First-principles data

Calculations on extra H atom at an interstitial site near the amorphous SiO2/amorphous InGaZnO4 interface (on the a-SiO2 side, 0.6 Å from interface 2, bonds: 1 O at charge +1, 1 Si at charge -1, Fermi level at the valence band maximum of a-InGaZnO4, chemical potential from H2 molecules) with HSE06 (remark: one site in one model; not checked against measurements) yield a formation energy, charge state +1 of -3.08 eV.